| formula | space group | case | method | remark | result |
|---|---|---|---|---|---|
| rhombohedral ordered Zn0.75Cd0.25Cl2 | R-3m | neutral Cl vacancy (next to 1 Cd and 2 Zn), 24 atoms per supercell | r2SCAN+D3(BJ) | - | net spin magnetization integrated over the cell 1.003 μB; highest spin moment of any atom 0.306 μB |
| monoclinic ordered Ge0.5Si2.5N4 | Pm | neutral Si vacancy (site 1 of 5), 28 atoms per supercell | PBEsol | doubtful: the moment doesn't fit the electron count, so bands are partly filled on this k-mesh | net spin magnetization integrated over the cell 3.754 μB; highest spin moment of any atom 0.621 μB |
| beta-silicon nitride | - | Ga on the Si site, substitution level 1/12 | PW91 | doubtful | net spin magnetization integrated over the cell 0.362 μB; highest spin moment of any atom 0.171 μB |
| tetragonal Al2Ru | I4/mmm | Au on the Ru site, substitution level 1/9 | B3LYP | doubtful | net spin magnetization integrated over the cell 0.000 μB; highest spin moment of any atom 0.000 μB |
| rhombohedral WHfLi2O6 | R3 | Nb on the Hf site, substitution level 1/4 | r2SCAN | doubtful | net spin magnetization integrated over the cell 0.333 μB; highest spin moment of any atom 0.078 μB |
| orthorhombic Hg2SiO4 | Fddd | Ga on the Si site, substitution level 1/4 | PBE+D3(BJ) | - | net spin magnetization integrated over the cell 0.985 μB; highest spin moment of any atom 0.081 μB |
| MoWS2Te2 | - | vanadium on the Mo site in a sheet, +2.4% in-plane biaxial strain, 16.7% V doping | PBEsol | - | net spin magnetization integrated over the cell 0.988 μB; highest spin moment of any atom 0.360 μB |
| trigonal SnMg2S3 | P-3m1 | Br on the S site (next to 3 Mg and 3 Sn), substitution level 1/27 | r2SCAN | doubtful | net spin magnetization integrated over the cell 1 μB |